{"compound": "Al(CH3)3 on Rh(111) in the presence of preadsorbed acac (1.9 ligands/nm²)", "system": "1.57 nm² cell, acac: acetylacetonate", "method": "rev-vdW-DF2", "remark": "an adsorbed state may be short-lived", "smallest bond length between Al of the adsorbate and Rh of the surface [angstrom]": 2.43, "smallest bond length between C of the adsorbate and Rh of the surface [angstrom]": 2.16, "length of the longest Al-C bond within the adsorbed species [angstrom]": 2.29}
{"compound": "V_Ga near the interface of Al2SiO5 with the (0001) face of GaN", "system": "0.8 Å into the GaN from interface 1, the Ga face, (0001), of GaN against Al2SiO5, at a site bonded to 3 N + 1 O", "method": "r2SCAN", "remark": "one site in one model; the same calculation in HSE06 missed its lab check", "+1/-1 CTL relative to the GaN VBM [eV]": 0.62, "-1/-2 CTL relative to the GaN VBM [eV]": 1.41, "-2/-3 CTL relative to the GaN VBM [eV]": 2.07}
{"compound": "amorphous oxide with a metal composition of In:Ga:Zn = 4:2:3", "system": "In atom (bonded to 6 O; 3.64 Å from the defect) at an O vacancy holding one H (charge -1; as H on metal; the missing O was bonded to 3 In and 1 Zn; nearest metals In at 2.0 Å, In at 2.0 Å, Zn at 2.3 Å, In at 2.7 Å and Zn at 3.2 Å)", "method": "r2SCAN", "remark": "such values missed their lab check, which had only other elements; a learned potential made the glass; it may ionize in a larger cell; metals trap two of the electrons, and in HSE06 such forms are almost never as stable as charge +1", "¹¹⁵In quadrupole coupling C_Q (eQV_zz/h) [MHz]": 212, "quadrupolar asymmetry": 0.59}
{"compound": "adlayer of CHC on the Al-terminated (110) surface of D0₂₃-type ZrAl3", "system": "1.47 nm² cell", "method": "rev-vdW-DF2", "remark": "not checked against measurements; the surface itself rearranges; may be far too high, as forms that rebuild the surface were set aside", "mean reaction energy per adsorbate for forming the adlayer from CH4(g) and H2(g), at 12.2 nm⁻² [eV]": 3.69}
{"compound": "free-standing Hf0.5Zr0.5O2 slab (parent phase: antipolar orthorhombic Pbca, orientation: (001), cation layers: 6)", "system": "indexed on a 10.0 × 5.2 × 5.1 Å cell, Hf and Zr in alternate planes, bare, doped with 1 Sr for Hf and 1 O vacancy per 53 Å² cell, dopants in the outermost cation layer", "method": "r2SCAN+rVV10", "remark": "not checked against measurements", "solution energy E_sol referenced to NaCl-type SrO and monoclinic HfO2 [eV per Sr]": -1.314, "doping-induced change in the vacuum level difference (dopant-side surface minus opposite surface) [eV]": -0.70}
{"compound": "amorphous InGaZnO4 with an amorphous HfO2 overlayer", "system": "In atom (bonded to 5 O at 2.03 to 2.29 Å; 2.7 Å from the defect's centre; 1.3 Å into the amorphous InGaZnO4 from the interface) at an O vacancy (charge +2; 2.4 Å into the amorphous InGaZnO4 from the interface) in a stack", "method": "HSE06 ΔSCF", "remark": "atoms' shifts narrowly missed their lab check; one small model of the interface; includes a wider rearrangement of the stack; atoms move off their sites", "E_B(In 3d, with defect) − E_B(In 3d, same atom without defect) [eV]": 0.54}
{"compound": "6-atom magnesium nucleus on the clean monoclinic HfO2(-111) surface", "system": "lowest flat-lying form", "method": "r2SCAN+rVV10", "shortest Mg-Mg distance in the cluster [angstrom]": 2.91, "shortest distance to a surface O atom [angstrom]": 1.94, "net Hirshfeld spin moment of the cluster [Bohr magnetons]": 0.3, "E_adh (vs. isolated cluster at its as-adsorbed geometry, positive if bound) [eV]": 5.79}
{"compound": "F-doped 2H-WSe2 (P63/mmc, 6.25% of Se sites substituted, 2.0×10²¹ cm⁻³)", "system": "bulk layered crystal, periodic array of neutral dopants, at the undoped r2SCAN+rVV10 lattice, site symmetry m, no spin-orbit coupling", "method": "HSE06 on r2SCAN+rVV10 geometries", "remark": "not checked against measurements; another form is close in energy, and other methods may prefer it", "net magnetisation per impurity atom [Bohr magnetons]": 1, "atom-resolved magnetic moment M(F) [Bohr magnetons]": 0.04, "magnetic moment on the nearest neighbors of F [Bohr magnetons]": 0.84}
{"compound": "uncovered (0001) face of cobalt", "system": "C atom (in C11H10Co2O5; bonded to O and Co, and to Co of the surface) of the adsorbed product of the step CCTBA → CO* + C11H10Co2O5* (CCTBA dissociates at its Co-C bond), coverage 1.19 per nm²", "method": "r2SCAN ΔSCF on r2SCAN+rVV10 geometries", "remark": "not checked against measurements; the product may have lower forms", "core-level C 1s binding-energy shift (relative to C bonded to O and Co in gaseous CCTBA, a mean over 6 such atoms, after adding the adsorbate-free surface's work function) [eV]": -2.61, "initial-state part of the C 1s shift (relative to C bonded to O and Co in gaseous CCTBA, a mean over 6 such atoms, after adding the adsorbate-free surface's work function) [eV]": 0.25, "final-state (screening) part of the C 1s shift (relative to C bonded to O and Co in gaseous CCTBA, a mean over 6 such atoms, after adding the adsorbate-free surface's work function) [eV]": -2.86}
{"compound": "amorphous oxide with a metal composition of In:Ga:Zn = 3:1:1", "system": "O atom (neighbours Ga at 1.82 Å (which has 4 O), Ga at 2.04 Å (6 O), In at 2.17 Å (4 O); 4.14 Å from the defect) at an O vacancy holding one H (charge 0; as H on metal; the missing O was bonded to 2 In and 2 Zn; nearest metals Zn at 1.9 Å, In at 2.3 Å, In at 2.3 Å, Zn at 2.5 Å and Zn at 3.1 Å)", "method": "r2SCAN", "remark": "not checked against measurements; a learned potential made the glass; it may ionize in a larger cell; this form is never the stable one in HSE06", "isotropic hyperfine interaction constant of the ¹⁷O nucleus [MHz]": -86.0, "¹⁷O HFC tensor principal value of least magnitude [MHz]": -75.0, "oxygen-17 principal hyperfine parameter A of intermediate magnitude [MHz]": -75.0, "principal ¹⁷O hyperfine coupling constant of largest magnitude [MHz]": -107}
{"compound": "bare, unpassivated (100) TiN", "system": "Cl atom (in Cl2Ti; bonded to Ti, and to Ti of the surface; one of 2 alike) of the adsorbed product of the step TiCl3* → TiCl2* + Cl* (earlier: TiCl4 dissociates at its bond to Cl), coverage 0.86 per nm²", "method": "r2SCAN ΔSCF on r2SCAN+rVV10 geometries", "remark": "not checked against measurements; the product may have lower forms", "BE(Cl 2p3/2) + Φ(adsorbate-free surface) − BE(Cl 2p3/2, Cl bonded to Ti in TiCl4 gas) [eV]": -3.90, "Cl 2p3/2 BE shift, initial-state part (adsorbate-free surface WF added, reference: Cl bonded to Ti in gas-phase TiCl4) [eV]": -1.89, "Cl 2p3/2 BE shift due to final-state effects, referenced to Cl bound to Ti in TiCl4 vapor (WF of the adsorbate-free surface added to the BE) [eV]": -2.01}
{"compound": "HfZrO4", "space_group": "Pc", "system": "Si on Hf's site next to a vacancy of O, on the O site with 2 Hf + 1 Zr neighbours at a mean 2.11 Å, net spin 1 μB at charge +1 and 0 μB at charge 0, in a metastable form at charge +1", "method": "DD-r2SCAN", "remark": "it has rearranged away from the named sites; one charge is never the lowest (negative U); the host also self-traps holes; such values missed their lab check", "photon energy of vertical emission on hole capture at charge 0, if radiative [eV]": 1.75, "E_abs for hole photoemission to the valence band from q = +1 (vertical) [eV]": 4.73}
{"compound": "hydroxylated α-cristobalite SiO2(101) (single silanols, 4.9 OH/nm²)", "system": "band of the Mo-C stretch of CH2 bonded to C and Mo (one mode per cell) at the reacting site after the step O-MoCl4* + AlEt3 → O-MoEtCl3* + AlEt2Cl (earlier: MoCl5 binds at O-H and loses Cl as HCl), 1.6 nm² cell", "method": "PBEsol", "remark": "such values missed their lab check in r2SCAN+rVV10; another conformer than in r2SCAN+rVV10; the product may have lower forms", "harmonic frequency ω [cm^-1]": 505}
{"compound": "amorphous In-Zn oxide (In:Zn = 1:5)", "system": "O atom (bonded to 4 Zn; to 1 In and 3 Zn without the defect; 3.93 Å from the defect) at an O vacancy with one H 3.5 Å away (charge -1; as H on metal; the missing O was bonded to 1 In and 3 Zn; the metals nearest to the vacant site are In at 1.6 Å, Zn at 1.9 Å, Zn at 2.6 Å, Zn at 2.6 Å and Zn at 3.0 Å)", "method": "LAK on r2SCAN geometries", "remark": "such values missed their lab check; a learned potential made the glass; metals trap two of the electrons, and in HSE06 such forms are almost never as stable as charge +1; includes a lasting rearrangement of the glass", "¹⁷O C_Q [MHz]": -2.04}
{"compound": "rutile tin dioxide", "system": "substitutional arsenic on the oxygen site, charge +5, As relaxed off the site, like an interstitial beside a vacancy, no free-carrier scattering, 1e20 defects/cm³", "method": "r2SCAN + T-matrix and Boltzmann transport", "remark": "this method missed its lab check on dopants that give free carriers; the defect's scattering is probably a little low; its structure depends on the supercell's size", "average rate of phonon scattering by defects at 1.5 THz [ns⁻¹]": 18, "average rate of phonon scattering by defects at 2 THz [ns⁻¹]": 140, "average rate of phonon scattering by defects at 3 THz [ns⁻¹]": 220, "average rate of phonon scattering by defects at 4 THz [ns⁻¹]": 220, "average rate of phonon scattering by defects at 6 THz [ns⁻¹]": 240, "average rate of phonon scattering by defects at 8 THz [ns⁻¹]": 240}
{"compound": "amorphous In-Ga-Zn oxide (In:Ga:Zn = 2:1:3)", "system": "Ga atom (with a share of the trapped electrons; neighbours O at 1.87, 1.90 and 1.93 Å; nearest metal Zn at 2.69 Å; 1.65 Å from the defect) at an O vacancy (charge 0; the missing O was bonded to 1 In, 1 Ga and 1 Zn; nearest metals Ga at 1.7 Å, Zn at 1.7 Å, In at 2.2 Å, In at 3.0 Å and Zn at 3.3 Å)", "method": "LAK on r2SCAN geometries", "remark": "such values missed their lab check; a learned potential made the glass", "⁷¹Ga NMR quadrupolar coupling parameter C_Q [MHz]": -17.7, "quadrupolar asymmetry": 0.79}
{"compound": "greenockite (cadmium sulfide)", "system": "substitutional erbium on the cadmium site", "method": "DD-RSH-CAM + a hydrogenic model with r2SCAN's band mass", "remark": "this method missed its lab check; 4f levels left out", "donor level (0/+1) above E_v [eV]": 2.78, "donor level (0/+1) below E_c [eV]": 0.03}
{"compound": "gaseous VCl3(NHtBu)⁺", "system": "singlet, cation of: (tert-butylamido)trichlorovanadium", "method": "ωB97M-V//ωB97X-D3(BJ)", "remark": "the ion is at best metastable", "electronic energy difference (triplet minus singlet) [eV]": 0.55}
{"compound": "reaction CCHCH2CHCCH2CH2CO* + O* → CCHCH2CHCCHCH2CO* + OH* on the Pt(111) surface", "method": "rev-vdW-DF2", "remark": "this method missed its lab check", "E_a relative to separately adsorbed reactants [eV]": 1.49}
{"compound": "A-type lanthanum oxide", "system": "silicon–nitrogen complex (Si_La–N_O), charge +3, at a 4-fold site of O, C1 symmetry, local vibrational mode: the 2nd highest of 5", "method": "HSE06 at r2SCAN's lattice", "remark": "its lab check passed, but had no case like this", "harmonic frequency ω [cm^-1]": 943}
{"compound": "Ge(100)-(2×1), with one H on each dimer atom, after adsorbing 12.5 O per nm²", "system": "1.28 nm² cell", "method": "r2SCAN+rVV10", "remark": "a rebuilt layer, which a real surface needn't reach; this method missed its lab check on level shifts", "shift of the vacuum level from the unmodified surface, relative to the potential deep in the slab [eV]": 1.65}
{"compound": "the reaction AlH(Cp)* → AlH* + (Cp)* on Al/Co-terminated CoAl(110)", "method": "harmonic transition-state theory on optB88-vdW//rev-vdW-DF2", "remark": "the same calculation in rev-vdW-DF2 missed its lab check on barriers; an adsorbate's ring lies on the surface, and has nearly left its metal", "log10 k_f(200 °C) in s⁻¹": 6.6, "log10 k_f(300 °C) in s⁻¹": 7.8, "log10 k_f(400 °C) in s⁻¹": 8.7}
{"compound": "clean AlN(10-10) surface", "system": "reaction Zn(C2H5)2(g) → ZnC2H5* + C2H5* (dissociative adsorption; ZnC2H5 goes to the N atom and C2H5 to the Al atom) at two bonded surface atoms (bare Al and bare N), 1.23 nm² cell", "method": "r2SCAN+rVV10", "remark": "not checked against measurements", "reaction energy relative to the separated reactants [eV]": -2.76}
{"compound": "the reaction Al(N(CH3)2)3* → Al(N(CH3)2)2* + N(CH3)2* on Al-terminated θ-CuAl2(001) precovered with 15.9 Al per nm²", "system": "1.83 nm² cell", "method": "rev-vdW-DF2", "remark": "this method missed its lab check on clean surfaces' barriers; an adsorbed state may be short-lived; the surface itself rearranges", "forward barrier E_a,fwd, referenced to the adsorbed reactant [eV]": 0.62}